The (121) surface plane of Sn2CdBeP4 in I-4 (top layer a half-occupied layer of P, then Sn) was studied in r²SCAN, where its average surface energy equals 0.82 J/m^2, its offset of the empty surface band minimum below the bulk CBM equals 0.38 eV and its mean surface stress (fxx + fyy)/2 (tension positive) equals 1.1 N/m.
Within r²SCAN, the (0001) surface plane of calcium zirconate in R-3 (top layer Ca, then 3 O) is found to have a scalar surface stress ½ Tr f (positive if tensile) of -0.6 N/m.
Within HSE, the (001) surface plane of HgMgSi2As4 in I-4 (top layer a half-occupied layer of As, then HgSi, from the bulk band edges) is found to have an electron affinity of 4.07 eV.
The (0001) surface plane of trivanadium tetrasulfide in P63/m (top layer V3S4, then V3S4) was studied in r²SCAN, where its local moment on the vanadium atoms nearest the surface equals 1.49 μB.
A Se-on-S antisite (Se_S) in Zn3Mg2SeS4 in I-4m2 (crystallographic site 4f, (x, y, z) = (0, 0.5, 0.05)) was studied in r²SCAN with HSE06 band edges, where its donor level (+1/0) above Ev equals 0.01 eV and its donor ionization energy (+1/0) equals 3.52 eV.
Within r²SCAN, Ge and Zr on each other's sites in Zr5Ge4 in P41212 (charge: 0) is found to have a formation energy of a close antisite pair of 4.71 eV.
Within r²SCAN, a neutral Y vacancy in YRuO3 in Pnma (Y-rich) is found to have an E_form of 7.79 eV.
Within r²SCAN+rVV10, MgPbGe2Cl8 in P-1 is found to have a calculated band-gap energy of 3.69 eV.
The (010) surface plane of SmAsS in Pnma (top layer SmAsS, then SmAsS) was studied in r²SCAN, where its scalar surface stress ½ Tr f (positive if tensile) equals 0.9 N/m.
The (001) surface of Sc2MgTi in P4/mmm (ending in Sc over Ti and, on the other side, ending in Mg over Sc) was studied in r²SCAN, where its average surface energy equals 0.98 J/m^2 and its mean surface stress (fxx + fyy)/2 (tension positive) equals 0.8 N/m.
Within r²SCAN, the (100) surface plane of Bi12GeO20 in I23 (top layer a half-occupied layer of O, then 2 O, from the bulk band edges) is found to have an electron affinity of 2.05 eV.
Within r²SCAN with HSE06 band edges, a Si substitutional on P (Si_P) in RhSbP in P21/c (in the growth environment that most promotes this defect) is found to have a charge-state 0 formation energy (EF at the VB maximum) of 1.08 eV and a charge-state -1 formation energy (EF at the VB maximum) of 1.08 eV.
Interstitial F next to interstitial F in monoclinic ZrO2 in P21/c was studied in PBE0 (remark: the host may rearrange around F_i–F_i(0)), where its transition level (0/-2) above Ev equals 2.59 eV.
Within r²SCAN, the (103) surface plane of GaZr in I41/amd (top layer Zr, then Zr and 2 Ga) is found to have a vertical relaxation of surface zirconium (negative towards the centre of the slab) of -0.25 Å.
Within r²SCAN with HSE06 band edges, the Ag interstitial (Ag_i) in indium gallium zinc oxide in R3m is found to have an E_ZPL (electron capture, initial charge +2) of 2.11 eV, a Franck–Condon relaxation energy on electron trapping by the +2 charge state of 0.81 eV, an average phonon energy for electron capture in charge state +2 of 55 meV, a lower bound on the electron–phonon coupling strength (Huang–Rhys S) for electron capture at defect charge +2 of 14.7, a configuration-coordinate crossing-point barrier for electron capture by the +2 charge state of 0.52 eV and a peak emission energy Eem for electron capture at charge +2 (if radiative) of 1.30 eV.
A Mg substitutional on Sc (Mg_Sc) in Ba2Sc2B4O11 in C2/c (on the 4a site, fractional coordinates 0, 0, 0) was studied in r²SCAN with HSE06 band edges (remark: further charges may be stable), where its unpaired electron count at charge 0 equals 1 and its unpaired electron count at charge -1 equals 0.00.
The (100) surface plane of zircon-type thulium vanadate (top layer O, then TmVO2, from the bulk band edges) was studied in HSE (remark: 4f levels left out), where its electron affinity equals 4.33 eV.
A Cl substitutional on O (Cl_O) in BeSeO3·H2O in P212121 (4a site (0.23, 0.42, 0.14), most favorable growth conditions for the defect) was studied in r²SCAN with HSE06 band edges (remark: further charges may be stable), where its defect formation enthalpy with the Fermi energy at midgap equals 2.68 eV.
Within r²SCAN+rVV10 with HSE06 band edges, a N substitutional on O (N_O) in C10H8Cl4O6Pb in C2/c (on the 8f position with (x, y, z) = (0.12, 0.09, 0.71)) is found to have a donor level (+1/0) above Ev of 0.81 eV, a donor ionization energy (+1/0) of 3.87 eV, an acceptor ionization energy (0/-1) of 1.92 eV and an acceptor level (0/-1) below Ec of 2.75 eV.
Within r²SCAN with HSE06 band edges, an Y vacancy (V_Y) in orthorhombic perovskite yttrium cobaltite (remark: further charges may be stable) is found to have a luminescence band width at 300 K for capture of a hole by the defect with charge 0 of 0.28 eV.
A F substitutional on O (F_O) in W2BaTeO9 in P21 (on the 2a site, fractional coordinates 0.01, 0.14, 0.7) was studied in r²SCAN with HSE06 band edges, where its zero-phonon energy for hole capture at a centre of charge 0 equals 3.57 eV, its reorganization energy for hole capture by the q = 0 defect equals 0.97 eV, its mean phonon energy of the q → q + 1 hole-capture transition with q = 0 equals 77 meV, its lower limit of the Huang-Rhys parameter for hole capture at q = 0 equals 12.7, its crossing-point barrier for nonradiative multiphonon hole capture by the center in charge state 0 equals 1.73 eV and its free-to-bound emission peak (radiative hole capture, initial q = 0) equals 2.60 eV.
Within HSE, the (101) surface plane of chalcopyrite silver gallium selenide (top layer Se, then Ga, from the bulk band edges) is found to have a VBM depth below vacuum of 6.06 eV.
Within r²SCAN, a neutral Be vacancy in BeP2 in P41212 (Be-rich) is found to have an unrelaxed E_form of 3.83 eV and a change in total magnetic moment of 2 μB.
Within HSE, the (010) surface plane of La2LiSbO6 in P21/c (top layer O, then O and La, from the bulk band edges) is found to have an electron affinity of 1.26 eV.
N vacancy in GaAl2N3 in Cc (site 4a at 0.37 0.41 0.12) was studied in HSE, where its triple donor level (+3/+2) above Ev equals 0.53 eV, its triple donor level (+3/+2) below Ec equals 4.03 eV, its double donor level (+2/+1) above Ev equals 0.70 eV, its double donor level (+2/+1) below Ec equals 3.86 eV, its donor level (+1/0) above Ev equals 3.64 eV and its donor ionization energy (+1/0) equals 0.93 eV.
A N substitutional on O (N_O) in palladium iodate in Pbca (Wyckoff 8c, x = 0.12, y = 0.68, z = 0.61, at equilibrium with the competing phases the host would decompose into) was studied in r²SCAN+rVV10 with HSE06 band edges (remark: further charges may be stable), where its defect formation enthalpy with the Fermi energy at midgap equals 4.24 eV.
Within r²SCAN with HSE06 band edges, a S vacancy (V_S) in Ag4K2S3 in C2/m (4i site, fractional coordinates 0.03, 0, 0.78, growth regime where this defect forms most readily) (remark: further charges may be stable) is found to have a charge-state +2 formation energy (EF at the VB maximum) of 0.87 eV, a charge-state +1 formation energy (EF at the VB maximum) of 1.19 eV and a charge-state 0 formation energy (EF at the VB maximum) of 1.49 eV.
The (001) surface of AgVOF4 in P21/c (ending in F over O, from the bulk band edges) was studied in r²SCAN, where its electron affinity equals 5.62 eV.
Within r²SCAN, a random alloy of Sr2Ru0.267Rh0.733O4 in I4/mmm is found to have an alloy formation energy relative to the end members of -21.5 meV atom⁻¹, a ΔH_mix/[x(1 − x)] of -0.770 eV per shared site, a net spin magnetic moment per atom of 0.18 μB per atom, a calculated density of 5.90 g/cc and a relative excess volume V^E/V_Vegard of 0.5 %.
Within r²SCAN, the (011) surface plane of Al5Cu2Ca in Immm (top layer a half-occupied layer of Ca, then Al) is found to have a scalar surface stress ½ Tr f (positive if tensile) of 0.9 N/m.
A F vacancy (V_F) in CuSrSeF in P4/nmm was studied in r²SCAN with HSE06 band edges, where its luminescence band width at 300 K for capture of a hole by the defect with charge 0 equals 0.44 eV.
Within r²SCAN+rVV10, the (001) surface plane of AlInSb2 in P-4m2 (top layer a half-occupied layer of In, then Sb) is found to have a surface formation energy of 0.78 J/m^2.